According to r2SCAN, Hf6InAl (space group P4/mmm) has a C11 of 172 GPa, a C12 of 81.0 GPa, a C13 of 81.0 GPa, a C33 of 171 GPa, a C44 of 86.9 GPa and a C66 of 89.2 GPa.
At the r2SCAN level, Ba<sub>6</sub>O<sub>5</sub>F (space group C2/m) shows a C44 of 38.3 GPa, a C55 of 38.7 GPa, a C66 of 33.8 GPa, a C15 of -6.3 GPa, a C25 of 6.3 GPa and a C35 of -0.1 GPa.
According to r2SCAN, CaZn<sub>2</sub>Ga<sub>2</sub> (space group I4/mmm) has a C11 of 108 GPa, a C12 of 21.7 GPa, a C13 of 54.9 GPa, a C33 of 104 GPa, a C44 of 35.5 GPa and a C66 of 35.7 GPa.
According to r2SCAN+U, MnNbF<sub>6</sub> (space group P-1) has a C44 of 27.1 GPa, a C55 of 27.8 GPa, a C66 of 19.6 GPa, a C14 of -11.6 GPa, a C15 of -0.3 GPa and a C16 of -1.3 GPa.
At the r2SCAN level, christelite (Cu<sub>2</sub>Zn<sub>3</sub>(SO<sub>4</sub>)<sub>2</sub>(OH)<sub>6</sub>·4H<sub>2</sub>O) shows a C24 of 1.2 GPa, a C25 of -3.2 GPa, a C26 of -1.3 GPa, a C34 of -4.9 GPa, a C35 of -2.5 GPa and a C36 of -0.7 GPa.
At the r2SCAN+rVV10 level, C<sub>25</sub>H<sub>31</sub>O<sub>2</sub>Rh (space group P1) shows a C44 of 10.2 GPa, a C55 of 4.8 GPa, a C66 of 9.8 GPa, a C14 of 1.9 GPa, a C15 of -1.4 GPa and a C16 of -2.9 GPa.
At the r2SCAN+rVV10 level, C<sub>3</sub>H<sub>5</sub>N<sub>5</sub> (space group P2<sub>1</sub>/c) shows a C44 of 13.7 GPa, a C55 of 3.7 GPa, a C66 of 2.9 GPa, a C15 of -1.0 GPa, a C25 of -0.4 GPa and a C35 of 8.6 GPa.
At the r2SCAN+rVV10 level, Y6Ge2SiSe3 (space group C2/m) shows a C46 of -11.0 GPa.
At the r2SCAN level, SrCaZn<sub>2</sub>F<sub>8</sub> (space group I-4) shows a C11 of 115 GPa, a C12 of 62.1 GPa, a C13 of 47.6 GPa, a C33 of 106 GPa, a C44 of 22.8 GPa and a C66 of 15.7 GPa.
At the r2SCAN level, Sc4CNS2 (space group P2/m) shows a C11 of 277 GPa, a C12 of 76.0 GPa, a C13 of 72.8 GPa, a C22 of 277 GPa, a C23 of 73.7 GPa and a C33 of 265 GPa.
At the r2SCAN level, Ba<sub>2</sub>Rh<sub>2</sub>In (space group C2/c) shows a C44 of 20.2 GPa, a C55 of 20.5 GPa, a C66 of 21.9 GPa, a C15 of -7.1 GPa, a C25 of -0.7 GPa and a C35 of -1.0 GPa.
At the r2SCAN+rVV10 level, C<sub>24</sub>H<sub>32</sub>FeN<sub>8</sub>O<sub>4</sub> (space group P-1) shows a C44 of 5.6 GPa, a C55 of 6.8 GPa, a C66 of 4.2 GPa, a C14 of 6.5 GPa, a C15 of 0.2 GPa and a C16 of 1.0 GPa.
According to r2SCAN, GeTe<sub>2</sub>F<sub>12</sub> (space group Pnnm) has a C44 of 8.2 GPa, a C55 of 2.6 GPa and a C66 of 14.3 GPa.
At the r2SCAN level, MnAl2Ge (space group Cmcm) shows a C44 of 45.3 GPa, a C55 of 94.5 GPa and a C66 of 80.4 GPa.
According to r2SCAN+U, InGa<sub>2</sub>MoO<sub>6</sub> (space group C2/c) has a C46 of 8.8 GPa.
According to r2SCAN, SrMg<sub>2</sub>InSi (space group I4mm) has a C11 of 84.5 GPa, a C12 of 27.4 GPa, a C13 of 25.0 GPa, a C33 of 102 GPa, a C44 of 43.6 GPa and a C66 of 33.6 GPa.
According to r2SCAN, CaBi<sub>2</sub>Ta<sub>2</sub>O<sub>9</sub> (space group C2/m) has a C44 of 15.8 GPa, a C55 of 78.5 GPa, a C66 of 115 GPa, a C15 of -36.6 GPa, a C25 of -23.9 GPa and a C35 of -49.7 GPa.
According to r2SCAN, Sr<sub>2</sub>AuIn<sub>6</sub> (space group P-3m1) has a C11 of 63.4 GPa, a C12 of 34.0 GPa, a C13 of 39.3 GPa, a C33 of 68.1 GPa, a C44 of 18.7 GPa and a C14 of -2.6 GPa.
At the r2SCAN+rVV10 level, Ge<sub>2</sub>S<sub>3</sub> (space group Pnma) shows a C44 of 15.7 GPa, a C55 of 20.6 GPa and a C66 of 28.8 GPa.
At the r2SCAN+rVV10 level, Ni<sub>2</sub>FeTe<sub>3</sub> (space group P2<sub>1</sub>/m) shows a C46 of 4.5 GPa.
According to r2SCAN, LaPt2Al5 (space group Immm) has a C44 of 52.3 GPa, a C55 of 61.3 GPa and a C66 of 74.6 GPa.
At the r2SCAN level, Sc<sub>4</sub>Au<sub>2</sub>In<sub>5</sub> (space group P2/m) shows a C44 of 56.7 GPa, a C55 of 33.6 GPa, a C66 of 58.2 GPa, a C15 of -17.5 GPa, a C25 of -1.0 GPa and a C35 of 6.9 GPa.
At the r2SCAN level, DyHg<sub>3</sub> (space group P6<sub>3</sub>/mmc) shows a C11 of 91.4 GPa, a C12 of 64.0 GPa, a C13 of 53.4 GPa, a C33 of 120 GPa and a C44 of 21.1 GPa.
At the r2SCAN level, Sc<sub>6</sub>Au<sub>5</sub>In (space group Immm) shows a C11 of 171 GPa, a C12 of 91.9 GPa, a C13 of 64.3 GPa, a C22 of 138 GPa, a C23 of 89.9 GPa and a C33 of 167 GPa.
According to r2SCAN, CaAu2Sn3 (space group C2/m) has a C44 of 22.1 GPa, a C55 of 14.7 GPa, a C66 of 20.1 GPa, a C15 of -8.3 GPa, a C25 of -3.0 GPa and a C35 of -0.8 GPa.
According to r2SCAN, Sc<sub>3</sub>In<sub>2</sub> (space group R-3m) has a C11 of 143 GPa, a C12 of 43.6 GPa, a C13 of 34.6 GPa, a C33 of 124 GPa, a C44 of 45.2 GPa and a C14 of -26.8 GPa.
According to r2SCAN+rVV10, C<sub>16</sub>H<sub>6</sub>CoN<sub>10</sub> (space group P2<sub>1</sub>/c) has a C46 of -4.0 GPa.
According to r2SCAN+U, NiV(BO<sub>3</sub>)<sub>2</sub> (space group P-1) has a C11 of 409 GPa, a C12 of 142 GPa, a C13 of 105 GPa, a C22 of 382 GPa, a C23 of 102 GPa and a C33 of 240 GPa.
According to r2SCAN, beta-YAl<sub>3</sub> has a C11 of 124 GPa, a C12 of 33.7 GPa, a C13 of 54.7 GPa, a C33 of 162 GPa, a C44 of 74.9 GPa and a C14 of -3.2 GPa.
At the r2SCAN level, SrMg11Pd (space group C2/m) shows a C11 of 66.5 GPa, a C12 of 28.1 GPa, a C13 of 25.2 GPa, a C22 of 64.3 GPa, a C23 of 33.6 GPa and a C33 of 62.1 GPa.
According to r2SCAN, MgCd4O5 (space group I4/m) has a C16 of -4.1 GPa.
According to r2SCAN, CrSi4P4 (space group P1) has a C44 of 73.3 GPa, a C55 of 96.0 GPa, a C66 of 86.2 GPa, a C14 of -6.8 GPa, a C15 of 7.7 GPa and a C16 of 10.0 GPa.